Simulation summary

MgSc2N (space group P63/mmc), (11-20) surface, 4.8 Å film
functional: r²SCAN
mean NN distance: 2.325 Å
geometric slab thickness excluding atomic radii: 3.201 Å
shortest interatomic distance: 2.026 Å

Sc₄Ni₂ZnGa (space group R3̄m, No. 166), (101̄0) facet, 3.9 Å thick film
functional: r²SCAN
mean NN distance: 2.566 Å
geometric slab thickness excluding atomic radii: 2.972 Å
shortest interatomic distance: 2.363 Å

Nb₄B₂SnS (space group P6̄m2, No. 187), (112̄0) facet, 8.2 Å thick film
functional: r²SCAN
mean NN distance: 2.321 Å
geometric slab thickness excluding atomic radii: 7.186 Å
shortest interatomic distance: 2.149 Å

Hf3Pd5 (space group P4/mmm), (110) surface, 12.0 Å film
functional: r²SCAN
mean NN distance: 2.717 Å
geometric slab thickness excluding atomic radii: 9.619 Å
shortest interatomic distance: 2.661 Å

NbSnSe₄ (space group C2/m, No. 12), sheet, 2 ML
functional: r²SCAN+D3(BJ)
remark: doubtful: the cells may differ in a second way, such as a distortion that only some of them made, so their differences needn't come from the stated change
mean NN distance: 2.596 Å

Co₃PtNi₂ (space group I4₁/amd, No. 141), (001) facet, 21.0 Å thick film
functional: PBEsol
mean NN distance: 2.464 Å
geometric slab thickness excluding atomic radii: 19.27 Å
shortest interatomic distance: 2.428 Å

MgHgTe₂ (space group P3m1, No. 156), (112̄0) facet, 9.2 Å thick film
functional: HSE06
mean NN distance: 2.759 Å
geometric slab thickness excluding atomic radii: 7.393 Å
shortest interatomic distance: 2.725 Å

Co2PtNi2 (space group I4/mmm), (110) surface, 7.3 Å film
functional: r²SCAN
mean NN distance: 2.415 Å
geometric slab thickness excluding atomic radii: 5.754 Å
shortest interatomic distance: 2.369 Å

Pd₅Au₇, (100) film, film thickness ca. 13 Å, Miller–Bravais indices {10-12} in the hexagonal parent, Ni substitution at the outermost Au positions
functional: PBEsol
mean NN distance: 2.700 Å
vertical distance between the top and bottom atoms: 11.25 Å
shortest interatomic distance between a substituted site and the remainder of the film: 2.509 Å

Y₆Ga₂Al (space group P6̄2m, No. 189), (101̄0) facet, 6.7 Å thick film
functional: r²SCAN
mean NN distance: 2.947 Å
geometric slab thickness excluding atomic radii: 5.381 Å
shortest interatomic distance: 2.894 Å

β-PtO₂, (100) facet, 6.7 Å thick film
functional: r²SCAN
mean NN distance: 1.985 Å
geometric slab thickness excluding atomic radii: 6.335 Å
shortest interatomic distance: 1.970 Å

Ti₂WRu (space group P4/mmm, No. 123), (110) facet, 10.9 Å thick film
functional: r²SCAN
mean NN distance: 2.634 Å
geometric slab thickness excluding atomic radii: 8.693 Å
shortest interatomic distance: 2.589 Å

Li₂YO₆I (space group R3̄, No. 148), (112̄0) facet, 5.1 Å thick film
functional: HSE06
mean NN distance: 1.832 Å
geometric slab thickness excluding atomic radii: 4.479 Å
shortest interatomic distance: 1.782 Å

ZrTi₃V₂C₆ (space group C2/m, No. 12), (100) facet, 13.7 Å thick film
functional: r²SCAN
mean NN distance: 2.053 Å
geometric slab thickness excluding atomic radii: 12.62 Å
shortest interatomic distance: 1.894 Å

Co₃Pt₃Ni (space group R3m, No. 160), (112̄0) facet, 6.6 Å thick film
functional: PBEsol
mean NN distance: 2.433 Å
geometric slab thickness excluding atomic radii: 5.361 Å
shortest interatomic distance: 2.277 Å

AgInSn₂ (space group P4/mmm, No. 123), (110) facet, 9.3 Å thick film
functional: r²SCAN
mean NN distance: 2.975 Å
geometric slab thickness excluding atomic radii: 7.517 Å
shortest interatomic distance: 2.847 Å

TaRu₅Si₄ (space group P4/mmm, No. 123), (101) facet, 8.6 Å thick film
functional: r²SCAN
mean NN distance: 2.437 Å
geometric slab thickness excluding atomic radii: 7.616 Å
shortest interatomic distance: 2.331 Å

Cu8Se (space group I4/mmm), (100) surface, 7.8 Å film
functional: r²SCAN
mean NN distance: 2.422 Å
geometric slab thickness excluding atomic radii: 7.836 Å
shortest interatomic distance: 2.381 Å

LaYAgCu (space group P4mm, No. 99), (110) facet, 7.5 Å thick film
functional: r²SCAN
mean NN distance: 2.952 Å
geometric slab thickness excluding atomic radii: 5.262 Å
shortest interatomic distance: 2.803 Å

RbC (space group Pnma, No. 62), (010) facet, 4.7 Å thick film
functional: PBEsol
mean NN distance: 2.115 Å
geometric slab thickness excluding atomic radii: 3.177 Å
shortest interatomic distance: 1.266 Å

Pd₄Au₄Bi, (100) film, approximately 9 Å thick, indexed in the ordered unit cell, with Cd on the outermost Au sites
functional: PBEsol
mean NN distance: 2.769 Å
vertical distance between the top and bottom atoms: 7.283 Å
shortest interatomic distance between a substituted site and the remainder of the film: 2.786 Å

TiNbCAs (space group P3̄m1, No. 164), (112̄0) facet, 8.1 Å thick film
functional: r²SCAN
mean NN distance: 2.226 Å
geometric slab thickness excluding atomic radii: 7.309 Å
shortest interatomic distance: 2.047 Å

PbS (space group P63/mmc), (11-20) surface, 6.1 Å film
functional: r²SCAN
mean NN distance: 2.883 Å
geometric slab thickness excluding atomic radii: 3.827 Å
shortest interatomic distance: 2.863 Å

NbRu₃Co₂Al₄ (space group P4mm, No. 99), (110) facet, 4.2 Å thick film
functional: PBEsol
mean NN distance: 2.457 Å
geometric slab thickness excluding atomic radii: 2.365 Å
shortest interatomic distance: 2.373 Å